According to rev-vdW-DF2, Rh(Me-amd)(CO)2 adsorbed on Si-terminated MnP-type RhSi(011) (axes b < a < c) (Me-amd: N,N'-dimethylacetamidinate) (remark: some starts fell apart, so it may be short-lived) has a shortest interfacial Rh–Si bond, adsorbate Rh to surface Si of 2.41 Å, a shortest bond from adsorbate Rh to surface Rh of 2.76 Å, a shortest interfacial N–Si bond, adsorbate N to surface Si of 1.81 Å, a shortest interfacial C–Rh bond, adsorbate C to surface Rh of 2.07 Å, a longest C-N bond length in the adsorbate of 1.47 Å and an intramolecular C–C bond length of the adsorbed species of 1.51 Å.